Relaxed structures from a DFT study of these cases:
- interstitial O in NbSi2 (P6222)
- interstitial O next to a vacancy of Nb in NbSi2 (P6222)
- off-center O on Si's site in NbSi2 (P6222)

They can include metastable forms and reference structures, such as a clean host or a free molecule. Learned potentials proposed many of the starting structures, and made any amorphous part.

A periodic cell (Nb81OSi162), relaxed in r2SCAN:
244
Lattice="14.3803 0 0 -7.1902 12.4537 0 0 0 19.755" pbc="T T T"
Si 10.798 3.553 0.997
Si 1.148 0.647 1.09
Si 10.719 0.639 1.068
Si 5.934 0.659 1.095
Nb 3.589 2.075 1.096
Nb 8.388 2.074 1.089
Nb 13.184 2.062 1.059
Si 1.243 3.487 1.101
Si 6.04 3.489 1.094
Si -1.288 4.79 1.109
Si 3.532 4.807 1.09
Si 8.309 4.81 1.083
Nb 1.178 6.211 1.11
Nb 5.984 6.224 1.094
Nb 10.771 6.233 1.081
Si -1.145 7.644 1.097
Si 3.646 7.639 1.098
Si 8.438 7.647 1.093
Si -3.653 8.965 1.095
Si 1.137 8.953 1.097
Si 5.93 8.958 1.094
Nb -5.989 10.375 1.095
Nb -1.198 10.378 1.095
Nb 3.59 10.375 1.094
Si -3.537 11.794 1.095
Si 1.245 11.788 1.094
Si 6.054 11.791 1.087
Si 11.716 2.631 3.03
Si 0.023 1.28 3.277
Si 4.794 1.316 3.289
Si 9.558 1.282 3.297
Si 2.393 2.831 3.292
Si 7.183 2.833 3.282
Nb -0.013 4.136 3.295
Nb 4.788 4.154 3.292
Nb 9.577 4.156 3.271
Si 2.389 5.46 3.29
Si 7.179 5.474 3.292
Si -2.42 5.571 3.292
Si -0.003 6.988 3.302
Si 4.792 6.981 3.29
Si 9.579 6.996 3.287
Nb -2.4 8.305 3.295
Nb 2.391 8.294 3.295
Nb 7.185 8.305 3.291
Si -4.794 9.625 3.293
Si -0.001 9.618 3.292
Si 4.787 9.61 3.292
Si -2.393 11.137 3.292
Si 2.389 11.114 3.289
Si 7.193 11.124 3.291
Nb -4.789 12.441 3.292
Nb -0.002 12.449 3.294
Nb 4.787 12.411 3.279
O -1.777 3.078 4.39
Si 13.26 0.62 5.503
Si 3.664 0.659 5.488
Si 8.457 0.661 5.49
Nb 1.238 2.06 5.501
Nb 6.002 2.076 5.485
Nb 10.805 2.079 5.485
Si 3.561 3.488 5.491
Si 8.33 3.496 5.478
Si 1.301 4.818 5.483
Si 6.051 4.81 5.488
Si 10.766 4.881 5.488
Nb -1.197 6.237 5.509
Nb 3.6 6.226 5.486
Nb 8.388 6.231 5.485
Si 1.146 7.65 5.498
Si 5.932 7.641 5.488
Si -3.658 7.656 5.493
Si -1.14 8.973 5.488
Si 3.654 8.96 5.491
Si 8.442 8.964 5.487
Nb -3.594 10.383 5.489
Nb 1.199 10.384 5.488
Nb 6.001 10.368 5.488
Si -6.04 11.787 5.489
Si -1.252 11.795 5.49
Si 3.543 11.797 5.488
Si -0.946 3.623 5.75
Si 1.143 0.653 7.693
Si 5.941 0.662 7.682
Si 10.739 0.667 7.679
Nb -1.187 2.067 7.721
Nb 3.6 2.079 7.686
Nb 8.412 2.085 7.67
Si 1.277 3.491 7.712
Si 6.059 3.492 7.683
Si 10.875 3.51 7.671
Si 3.549 4.816 7.686
Si 8.333 4.814 7.683
Nb -3.594 6.242 7.699
Nb 1.2 6.227 7.691
Nb 5.992 6.226 7.685
Si 3.653 7.644 7.685
Si 8.443 7.646 7.685
Si -1.131 7.663 7.697
Si -3.652 8.969 7.687
Si 1.149 8.968 7.686
Si 5.935 8.96 7.685
Nb -5.991 10.374 7.685
Nb -1.192 10.383 7.686
Nb 3.598 10.383 7.684
Si -3.533 11.797 7.686
Si 1.262 11.798 7.69
Si 6.056 11.784 7.69
Si -1.286 4.879 7.783
Nb 2.403 0 9.882
Nb 7.194 0.002 9.878
Nb 11.987 0.001 9.882
Si 0.007 1.314 9.891
Si 4.799 1.317 9.879
Si 9.594 1.323 9.874
Si 2.408 2.829 9.891
Si 7.199 2.83 9.875
Si 11.983 2.843 9.89
Nb 4.8 4.148 9.878
Nb 0.007 4.159 9.899
Nb 9.591 4.155 9.876
Si -2.418 5.486 9.921
Si 2.402 5.468 9.883
Si 7.193 5.469 9.878
Si 0.005 6.989 9.89
Si 4.795 6.986 9.879
Si 9.582 6.994 9.883
Nb -2.396 8.307 9.884
Nb 2.399 8.303 9.88
Nb 7.191 8.305 9.88
Si -4.793 9.624 9.882
Si 0.004 9.623 9.881
Si 4.794 9.62 9.879
Si -2.393 11.137 9.88
Si 2.402 11.14 9.88
Si 7.194 11.137 9.882
Si 3.657 0.659 12.076
Si 8.45 0.661 12.071
Si 13.24 0.659 12.075
Nb 1.202 2.076 12.079
Nb 5.997 2.077 12.072
Nb 10.786 2.076 12.075
Si -1.256 3.493 12.078
Si 3.544 3.495 12.076
Si 8.333 3.495 12.069
Si 1.262 4.811 12.081
Si 6.052 4.81 12.072
Si 10.836 4.807 12.084
Nb -1.195 6.232 12.083
Nb 3.599 6.228 12.076
Nb 8.388 6.229 12.074
Si -3.654 7.649 12.077
Si 1.146 7.646 12.077
Si 5.935 7.645 12.073
Si -1.137 8.963 12.076
Si 3.654 8.961 12.074
Si 8.446 8.964 12.074
Nb -3.593 10.38 12.075
Nb 1.201 10.38 12.073
Nb 5.993 10.379 12.073
Si -6.047 11.797 12.075
Si -1.253 11.796 12.073
Si 3.54 11.796 12.073
Si 1.141 0.657 14.269
Si 5.934 0.66 14.266
Si 10.727 0.658 14.265
Nb -1.198 2.075 14.267
Nb 3.596 2.076 14.268
Nb 8.387 2.077 14.264
Si 1.257 3.493 14.27
Si 6.048 3.493 14.266
Si 10.843 3.491 14.268
Si -1.255 4.809 14.267
Si 3.537 4.811 14.27
Si 8.327 4.81 14.264
Nb -3.596 6.229 14.267
Nb 1.198 6.228 14.271
Nb 5.99 6.227 14.266
Si -1.139 7.648 14.271
Si 3.652 7.645 14.269
Si 8.444 7.646 14.266
Si -3.653 8.964 14.269
Si 1.141 8.963 14.269
Si 5.933 8.961 14.267
Nb -5.992 10.378 14.267
Nb -1.198 10.38 14.269
Nb 3.594 10.378 14.267
Si -3.537 11.796 14.268
Si 1.255 11.797 14.265
Si 6.051 11.794 14.266
Nb 2.395 0 16.462
Si -0.001 1.317 16.46
Si 4.792 1.316 16.461
Si 9.583 1.313 16.454
Si 2.395 2.832 16.462
Si 7.185 2.831 16.458
Si 11.983 2.834 16.457
Nb 4.791 4.15 16.462
Nb -0.001 4.151 16.46
Nb 9.581 4.151 16.452
Si -2.391 5.473 16.451
Si 2.393 5.466 16.464
Si 7.187 5.467 16.459
Si -0.003 6.985 16.466
Si 4.791 6.983 16.462
Si 9.583 6.989 16.458
Nb -2.398 8.304 16.461
Nb 2.393 8.299 16.463
Nb 7.188 8.302 16.46
Si -4.796 9.621 16.461
Si -0.002 9.618 16.463
Si 4.791 9.616 16.459
Si -2.398 11.136 16.462
Si 2.392 11.132 16.459
Si 7.188 11.135 16.46
Nb -0.003 12.451 16.459
Nb 4.792 12.451 16.456
Si 13.238 0.651 18.644
Nb 10.776 2.074 18.636
Si -1.264 3.498 18.645
Si 8.325 3.49 18.645
Si 10.838 4.837 18.614
Si 3.537 11.783 18.644
Si 3.652 0.659 18.656
Si 8.444 0.654 18.652
Nb 1.196 2.073 18.653
Nb 5.99 2.074 18.655
Si 3.532 3.49 18.655
Si 1.248 4.806 18.661
Si 6.045 4.808 18.654
Nb -1.204 6.225 18.659
Nb 3.592 6.225 18.657
Nb 8.384 6.229 18.651
Si 1.139 7.634 18.66
Si 5.932 7.641 18.655
Si -3.658 7.653 18.652
Si -1.142 8.959 18.657
Si 3.65 8.956 18.656
Si 8.442 8.963 18.653
Nb -3.598 10.379 18.655
Nb 1.198 10.371 18.657
Nb 5.989 10.372 18.652
Si -6.052 11.792 18.653
Si -1.257 11.794 18.656

A periodic cell (Nb80OSi162), relaxed in r2SCAN:
243
Lattice="14.3803 0 0 -7.1902 12.4537 0 0 0 19.755" pbc="T T T"
Si 10.656 3.527 1.004
Si 10.718 0.615 1.073
Si 1.07 0.701 1.084
Si 5.925 0.655 1.095
Nb 3.595 2.075 1.104
Nb 8.391 2.061 1.088
Si 1.243 3.487 1.114
Si 6.048 3.49 1.097
Si 3.528 4.799 1.102
Si 8.299 4.827 1.107
Nb -3.598 6.24 1.095
Nb 1.218 6.226 1.103
Nb 5.988 6.231 1.097
Si -1.141 7.634 1.105
Si 3.647 7.646 1.1
Si 8.443 7.652 1.101
Si -3.659 8.968 1.097
Si 1.136 8.955 1.1
Si 5.935 8.985 1.105
Nb -1.206 10.373 1.097
Nb 3.587 10.37 1.09
Nb 8.371 10.403 1.098
Si -3.562 11.804 1.09
Si 1.26 11.793 1.093
Si 6.041 11.875 1.108
Si -1.248 4.75 1.176
O 12.332 3.119 1.346
Si -0.079 1.445 3.241
Si 12.165 2.739 3.174
Nb 2.376 0.031 3.279
Nb 11.974 0 3.313
Si 4.795 1.324 3.291
Si 9.609 1.324 3.278
Si 2.394 2.843 3.293
Si 7.2 2.826 3.288
Nb 9.598 4.137 3.285
Nb 4.811 4.152 3.295
Si -2.395 5.439 3.292
Si 2.423 5.481 3.295
Si 7.198 5.469 3.297
Si 0.006 6.983 3.3
Si 4.798 6.992 3.294
Si 9.587 6.985 3.294
Nb -2.401 8.303 3.292
Nb 2.398 8.31 3.293
Nb 7.191 8.308 3.296
Si -4.799 9.629 3.294
Si -0.004 9.623 3.291
Si 4.795 9.631 3.29
Si -2.411 11.145 3.287
Si 2.394 11.139 3.288
Si 7.177 11.147 3.295
Nb -0.008 12.451 3.291
Nb 0.062 4.199 3.383
Si 3.646 0.663 5.484
Si 8.45 0.663 5.476
Si 13.253 0.676 5.481
Nb 1.206 2.08 5.495
Nb 5.993 2.077 5.487
Nb 10.794 2.085 5.483
Si -1.261 3.491 5.501
Si 3.55 3.495 5.488
Si 8.339 3.496 5.485
Si 1.285 4.82 5.513
Si 6.056 4.811 5.491
Si 10.851 4.797 5.481
Nb -1.196 6.23 5.492
Nb 3.61 6.234 5.497
Nb 8.396 6.228 5.49
Si -3.653 7.648 5.485
Si 1.146 7.649 5.493
Si 5.939 7.651 5.489
Si -1.142 8.963 5.486
Si 3.653 8.965 5.489
Si 8.447 8.964 5.487
Nb -3.6 10.386 5.486
Nb 1.197 10.378 5.487
Nb 5.991 10.385 5.492
Si -6.056 11.811 5.483
Si -1.258 11.796 5.487
Si 3.538 11.803 5.491
Si 1.143 0.661 7.686
Si 5.935 0.659 7.68
Si 10.734 0.668 7.675
Nb -1.193 2.077 7.7
Nb 3.599 2.078 7.685
Nb 8.393 2.076 7.677
Si 1.259 3.492 7.687
Si 6.053 3.494 7.683
Si 10.845 3.494 7.68
Si -1.249 4.809 7.681
Si 3.543 4.81 7.686
Si 8.337 4.811 7.682
Nb -3.592 6.23 7.678
Nb 1.203 6.234 7.691
Nb 5.996 6.229 7.684
Si -1.141 7.647 7.685
Si 3.655 7.65 7.686
Si 8.448 7.648 7.682
Si -3.651 8.964 7.681
Si 1.144 8.966 7.684
Si 5.938 8.965 7.685
Nb -5.992 10.381 7.679
Nb -1.197 10.38 7.683
Nb 3.599 10.383 7.682
Si -3.539 11.8 7.681
Si 1.257 11.8 7.678
Si 6.05 11.805 7.68
Nb 2.398 0 9.879
Nb 7.19 -0.001 9.875
Nb 11.983 0.001 9.875
Si 0.003 1.315 9.88
Si 4.795 1.316 9.877
Si 9.588 1.317 9.873
Si 2.4 2.835 9.878
Si 7.194 2.833 9.875
Si 11.981 2.838 9.878
Nb 0.002 4.154 9.879
Nb 4.797 4.151 9.879
Nb 9.588 4.151 9.877
Si -2.396 5.47 9.874
Si 2.401 5.469 9.88
Si 7.193 5.468 9.877
Si 0 6.988 9.88
Si 4.795 6.986 9.879
Si 9.589 6.985 9.876
Nb -2.398 8.304 9.878
Nb 2.397 8.303 9.88
Nb 7.192 8.302 9.879
Si -4.794 9.621 9.876
Si 0 9.62 9.877
Si 4.794 9.621 9.878
Si -2.398 11.136 9.877
Si 2.396 11.137 9.876
Si 7.19 11.136 9.876
Si 3.653 0.657 12.072
Si 8.446 0.656 12.07
Si 13.239 0.654 12.068
Nb 1.2 2.075 12.071
Nb 5.993 2.075 12.07
Nb 10.784 2.074 12.07
Si -1.257 3.494 12.068
Si 3.539 3.493 12.073
Si 8.332 3.494 12.07
Si 1.257 4.811 12.074
Si 6.051 4.81 12.073
Si 10.842 4.812 12.071
Nb -1.198 6.227 12.07
Nb 3.597 6.227 12.074
Nb 8.388 6.228 12.072
Si -3.653 7.642 12.075
Si 1.141 7.642 12.074
Si 5.936 7.644 12.074
Si -1.142 8.958 12.074
Si 3.653 8.96 12.073
Si 8.446 8.962 12.074
Nb -3.595 10.376 12.072
Nb 1.197 10.375 12.071
Nb 5.992 10.377 12.072
Si -6.048 11.793 12.074
Si -1.255 11.793 12.071
Si 3.537 11.793 12.071
Si 1.136 0.662 14.268
Si 5.931 0.657 14.263
Si 10.729 0.654 14.265
Nb -1.197 2.073 14.251
Nb 3.595 2.073 14.265
Nb 8.385 2.074 14.261
Si 1.257 3.491 14.26
Si 6.047 3.491 14.265
Si 10.839 3.49 14.261
Si -1.262 4.808 14.258
Si 3.536 4.809 14.269
Si 8.33 4.811 14.267
Nb 1.198 6.226 14.268
Nb 5.992 6.226 14.268
Nb 10.784 6.224 14.272
Si -1.143 7.637 14.27
Si 3.653 7.643 14.27
Si 8.444 7.643 14.27
Si -3.653 8.958 14.27
Si 1.137 8.956 14.268
Si 5.932 8.964 14.269
Nb -5.992 10.378 14.272
Nb -1.202 10.374 14.268
Nb 3.592 10.375 14.265
Si -3.54 11.792 14.265
Si 1.254 11.791 14.264
Si 6.048 11.794 14.265
Si 9.57 1.297 16.445
Si 11.985 2.832 16.435
Nb 0.005 4.151 16.438
Nb 2.392 0.001 16.457
Si -0.016 1.305 16.467
Si 4.792 1.313 16.46
Si 2.393 2.833 16.455
Si 7.184 2.826 16.456
Nb 4.796 4.15 16.463
Nb 9.588 4.146 16.461
Si -2.384 5.456 16.468
Si 2.399 5.468 16.467
Si 7.189 5.468 16.465
Si -0.012 6.958 16.477
Si 4.794 6.985 16.464
Si 9.583 6.983 16.467
Nb -2.401 8.288 16.467
Nb 2.39 8.294 16.464
Nb 7.185 8.308 16.465
Si -4.796 9.617 16.464
Si -0.009 9.607 16.461
Si 4.79 9.624 16.466
Si -2.405 11.129 16.463
Si 2.386 11.123 16.46
Si 7.179 11.147 16.468
Nb -0.012 12.441 16.454
Nb 4.791 12.448 16.458
Nb 10.729 2.047 18.572
Nb 1.207 2.081 18.636
Si -1.189 3.344 18.594
Si 8.317 3.488 18.643
Si 3.529 11.788 18.646
Si 8.428 0.64 18.652
Si 3.643 0.661 18.659
Si 13.16 0.802 18.738
Nb 5.984 2.075 18.658
Si 3.54 3.489 18.661
Si 1.254 4.792 18.668
Si 6.043 4.812 18.66
Si 10.858 4.79 18.662
Nb -1.198 6.155 18.709
Nb 3.598 6.228 18.66
Nb 8.388 6.229 18.66
Si -3.657 7.647 18.659
Si 1.136 7.628 18.662
Si 5.932 7.66 18.664
Si -1.147 8.932 18.664
Si 3.644 8.958 18.656
Si 8.438 8.968 18.657
Nb -3.602 10.376 18.655
Nb 1.183 10.358 18.655
Nb 5.974 10.405 18.669
Si -6.053 11.806 18.654
Si -1.265 11.788 18.656

A periodic cell (Nb80OSi162), relaxed in r2SCAN:
243
Lattice="14.3803 0 0 -7.1902 12.4537 0 0 0 19.755" pbc="T T T"
Si 10.68 0.643 1.118
Si 1.109 0.657 1.102
Si 5.932 0.658 1.1
Nb 3.604 2.074 1.101
Nb 8.38 2.077 1.101
Si 1.304 3.509 1.118
Si 6.051 3.493 1.1
Si 10.874 3.494 1.102
Si -1.284 4.79 1.149
Si 3.533 4.804 1.1
Si 8.344 4.806 1.098
Nb 1.213 6.238 1.098
Nb 5.995 6.23 1.098
Nb 10.784 6.225 1.107
Si -1.141 7.629 1.113
Si 3.651 7.645 1.097
Si 8.446 7.644 1.102
Si -3.653 8.961 1.102
Si 1.143 8.959 1.097
Si 5.935 8.976 1.113
Nb -5.991 10.38 1.107
Nb -1.202 10.375 1.098
Nb 3.581 10.367 1.098
Si -3.55 11.799 1.098
Si 1.26 11.801 1.1
Si 6.078 11.815 1.149
Si -0.087 1.424 3.209
Si 12.071 2.728 3.209
Nb 2.385 0.016 3.29
Si 4.795 1.321 3.295
Si 9.586 1.323 3.296
Si 2.398 2.828 3.296
Si 7.189 2.83 3.295
Nb 9.598 4.135 3.29
Nb 0.011 4.157 3.307
Nb 4.8 4.153 3.294
Si -2.4 5.477 3.307
Si 2.402 5.471 3.291
Si 7.199 5.462 3.291
Si 0 6.978 3.294
Si 4.796 6.983 3.293
Si 9.588 6.984 3.301
Nb -2.398 8.308 3.298
Nb 2.397 8.302 3.291
Nb 7.191 8.297 3.298
Si -4.794 9.621 3.301
Si -0.003 9.622 3.293
Si 4.793 9.627 3.294
Si -2.405 11.143 3.291
Si 2.392 11.134 3.291
Si 7.193 11.128 3.307
Nb 4.782 12.448 3.307
Nb -0.006 12.452 3.294
Si 3.647 0.66 5.487
Si 8.444 0.657 5.487
Si 13.252 0.668 5.473
Nb 1.197 2.072 5.481
Nb 5.992 2.076 5.491
Nb 10.787 2.079 5.481
Si -1.268 3.484 5.473
Si 3.539 3.494 5.487
Si 8.337 3.491 5.487
Si 1.256 4.808 5.49
Si 6.052 4.811 5.49
Si 10.85 4.796 5.487
Nb -1.195 6.226 5.492
Nb 3.596 6.229 5.489
Nb 8.393 6.222 5.489
Si -3.653 7.645 5.49
Si 1.143 7.645 5.49
Si 5.933 7.644 5.489
Si -1.14 8.961 5.489
Si 3.65 8.96 5.49
Si 8.446 8.96 5.49
Nb -3.6 10.383 5.489
Nb 1.197 10.376 5.489
Nb 5.989 10.378 5.492
Si -6.057 11.809 5.487
Si -1.258 11.794 5.49
Si 3.538 11.797 5.49
Si 1.141 0.662 7.682
Si 5.934 0.658 7.683
Si 10.728 0.663 7.677
Nb -1.198 2.076 7.685
Nb 3.596 2.077 7.683
Nb 8.387 2.075 7.683
Si 1.256 3.488 7.677
Si 6.05 3.493 7.683
Si 10.843 3.489 7.682
Si -1.253 4.802 7.677
Si 3.537 4.809 7.682
Si 8.332 4.808 7.683
Nb -3.594 6.227 7.679
Nb 1.198 6.226 7.682
Nb 5.992 6.227 7.684
Si -1.141 7.645 7.684
Si 3.652 7.644 7.684
Si 8.445 7.643 7.684
Si -3.652 8.962 7.684
Si 1.141 8.961 7.684
Si 5.935 8.96 7.684
Nb -5.993 10.378 7.679
Nb -1.198 10.378 7.684
Nb 3.596 10.379 7.682
Si -3.539 11.797 7.683
Si 1.257 11.796 7.682
Si 6.047 11.803 7.677
Nb 2.397 0 9.877
Nb 7.19 0 9.878
Nb 11.983 0 9.874
Si 0.001 1.317 9.874
Si 4.793 1.318 9.878
Si 9.587 1.316 9.875
Si 2.397 2.835 9.875
Si 7.19 2.833 9.878
Si 11.983 2.834 9.874
Nb 0.001 4.152 9.874
Nb 4.794 4.151 9.878
Nb 9.587 4.151 9.877
Si -2.394 5.469 9.873
Si 2.398 5.469 9.877
Si 7.191 5.468 9.878
Si 0 6.985 9.877
Si 4.793 6.985 9.878
Si 9.588 6.984 9.877
Nb -2.397 8.303 9.878
Nb 2.397 8.302 9.878
Nb 7.19 8.302 9.878
Si -4.794 9.621 9.877
Si 0 9.62 9.878
Si 4.793 9.62 9.877
Si -2.398 11.137 9.878
Si 2.396 11.136 9.877
Si 7.188 11.136 9.873
Si 3.653 0.658 12.072
Si 8.446 0.659 12.073
Si 13.241 0.657 12.065
Nb 1.2 2.075 12.068
Nb 5.992 2.076 12.073
Nb 10.784 2.077 12.068
Si -1.257 3.494 12.065
Si 3.538 3.492 12.073
Si 8.331 3.493 12.072
Si 1.255 4.811 12.071
Si 6.049 4.81 12.073
Si 10.842 4.814 12.068
Nb -1.198 6.228 12.071
Nb 3.594 6.227 12.074
Nb 8.388 6.228 12.072
Si -3.653 7.644 12.072
Si 1.141 7.644 12.073
Si 5.934 7.644 12.074
Si -1.141 8.961 12.074
Si 3.653 8.961 12.073
Si 8.446 8.961 12.072
Nb -3.594 10.377 12.072
Nb 1.199 10.378 12.074
Nb 5.992 10.377 12.071
Si -6.049 11.791 12.068
Si -1.255 11.795 12.073
Si 3.539 11.794 12.071
Si 1.148 0.655 14.258
Si 5.937 0.659 14.268
Si 10.727 0.658 14.258
Nb -1.198 2.076 14.251
Nb 3.595 2.075 14.268
Nb 8.389 2.077 14.268
Si 1.257 3.494 14.258
Si 6.046 3.492 14.268
Si 10.835 3.497 14.258
Si -1.259 4.808 14.26
Si 3.536 4.811 14.268
Si 8.326 4.811 14.266
Nb 1.199 6.227 14.266
Nb 5.99 6.227 14.269
Nb 10.78 6.227 14.267
Si -1.139 7.642 14.27
Si 3.652 7.646 14.268
Si 8.442 7.646 14.268
Si -3.649 8.959 14.268
Si 1.142 8.959 14.268
Si 5.932 8.963 14.27
Nb -5.987 10.378 14.267
Nb -1.197 10.378 14.269
Nb 3.595 10.378 14.266
Si -3.533 11.794 14.266
Si 1.258 11.794 14.268
Si 6.052 11.797 14.26
Si 0.016 1.34 16.43
Si 11.968 2.812 16.43
Nb 11.985 0.004 16.457
Si 4.798 1.316 16.464
Si 9.583 1.318 16.465
Si 2.4 2.833 16.465
Si 7.186 2.835 16.464
Nb -0.001 4.147 16.457
Nb 4.79 4.154 16.463
Nb 9.58 4.153 16.459
Si -2.401 5.475 16.457
Si 2.393 5.47 16.466
Si 7.186 5.47 16.464
Si -0.002 6.975 16.47
Si 4.794 6.99 16.465
Si 9.582 6.986 16.464
Nb -2.395 8.294 16.466
Nb 2.397 8.302 16.464
Nb 7.188 8.311 16.466
Si -4.789 9.618 16.464
Si -0.001 9.615 16.465
Si 4.796 9.63 16.47
Si -2.393 11.135 16.464
Si 2.401 11.135 16.466
Si 7.194 11.13 16.457
Nb -4.787 12.452 16.459
Nb 0.004 12.451 16.463
Si 13.364 0.55 18.557
Nb 1.211 2.059 18.646
Nb 10.773 2.093 18.646
Si -1.38 3.601 18.557
Si 3.657 0.655 18.66
Si 8.437 0.665 18.659
Nb 5.992 2.076 18.664
Si 3.546 3.486 18.659
Si 8.326 3.497 18.66
Si 1.239 4.792 18.675
Si 6.044 4.813 18.658
Si 10.794 4.832 18.666
Nb -1.196 6.205 18.683
Nb 3.596 6.225 18.659
Nb 8.378 6.235 18.659
Si -3.657 7.646 18.661
Si 1.148 7.642 18.66
Si 5.931 7.652 18.661
Si -1.138 8.953 18.661
Si 3.645 8.963 18.66
Si 8.45 8.959 18.661
Nb -3.584 10.37 18.659
Nb 1.197 10.38 18.659
Nb 5.989 10.4 18.683
Si -6.001 11.773 18.666
Si -1.25 11.792 18.658
Si 3.555 11.813 18.675
O -1.198 2.076 19.343
